Calculated properties

Calculations on a free-standing (110) slab of tetragonal (P42/nmc) Hf0.5Zr0.5O2 with 4 cation layers (clean symmetry-constrained slab with alternating Hf and Zr planes, indexed to a 3.6 Å × 3.6 Å × 5.2 Å cell) with r2SCAN+rVV10 (remark: not checked against measurements; keeps its phase only while its symmetry is held) yield an average bond length in cation layer 1 from the surface (averaged over both surfaces) of 2.078 angstrom and an average bond length in cation layer 2 from the surface (averaged over both surfaces) of 2.141 angstrom.
With r2SCAN+rVV10, we obtain for an isolated slab with 3 metal-atom layers built from bulk ferroelectric Pca21 HfO2 in the (111) orientation (P ∥ c, 1×2 cell, 1 O²⁻ moved (P− face → P+ face) per 90 Å²) (remark: not checked against measurements) an average nearest-neighbour bond length in cation plane 1 starting from the polarisation's positive face of 2.119 angstrom, an average nearest-neighbour bond length in cation plane 2 starting from the polarisation's positive face of 2.129 angstrom and an average nearest-neighbour bond length in cation plane 3 starting from the polarisation's positive face of 2.105 angstrom.
With r2SCAN+rVV10, we obtain for an isolated GaN(11-20) slab of 10 cation planes built from the P6_3mc wurtzite phase (no adsorbates) (remark: not checked against measurements) an average bond length in cation layer 1 from the surface (averaged over both surfaces) of 1.869 angstrom, an average bond length in cation layer 2 from the surface (averaged over both surfaces) of 1.945 angstrom, an average bond length in cation layer 3 from the surface (averaged over both surfaces) of 1.954 angstrom, an average bond length in cation layer 4 from the surface (averaged over both surfaces) of 1.947 angstrom and an average bond length in cation layer 5 from the surface (averaged over both surfaces) of 1.948 angstrom.
With r2SCAN+rVV10, we obtain for a Pbcn ZrO2 (100) slab in vacuum (6 cation layers) (ε∥ = -1.5% (biaxial), both faces clean, (hkl) in the 5.0 × 5.6 × 5.2 Å setting) (remark: not checked against measurements; the Pbcn crystal isn't quite a minimum; the film left that phase as it relaxed, and what it became depends on the search) an average bond length in cation layer 1 from the surface (averaged over both surfaces) of 2.088 angstrom, an average bond length in cation layer 2 from the surface (averaged over both surfaces) of 2.141 angstrom and an average bond length in cation layer 3 from the surface (averaged over both surfaces) of 2.144 angstrom.
With r2SCAN+rVV10, we obtain for an unsupported (101) slab of rutile SnO2 (space group P42/mnm) containing 6 cation layers (27 Å² surface cell, 1 HCl added to each of the top and bottom faces) (remark: not checked against measurements) an average bond length in cation layer 1 from the surface (averaged over both surfaces) of 2.085 angstrom, an average bond length in cation layer 2 from the surface (averaged over both surfaces) of 2.062 angstrom and an average bond length in cation layer 3 from the surface (averaged over both surfaces) of 2.061 angstrom.
Calculations on a free-standing (100) film of 5 cation layers cut from body-centred tetragonal (P42/mnm) AlN (indexed on a 5.3 × 5.3 × 3.1 Å cell, bare) with r2SCAN+rVV10 (remark: not checked against measurements) yield an average bond length in cation layer 1 from the surface (averaged over both surfaces) of 1.831 angstrom, an average bond length in cation layer 2 from the surface (averaged over both surfaces) of 1.874 angstrom and an average bond length in cation layer 3 from the surface (averaged over both surfaces) of 1.880 angstrom.
With r2SCAN+rVV10, we obtain for a (100)-cut slab of alpha-PbO2-type TiO2 (Pbcn) with 6 cationic layers and vacuum on both sides (Miller indices referred to a 4.5 × 5.5 × 4.9 Å cell, clean surface) (remark: not checked against measurements) an average bond length in cation layer 1 from the surface (averaged over both surfaces) of 1.864 angstrom, an average bond length in cation layer 2 from the surface (averaged over both surfaces) of 1.943 angstrom and an average bond length in cation layer 3 from the surface (averaged over both surfaces) of 1.943 angstrom.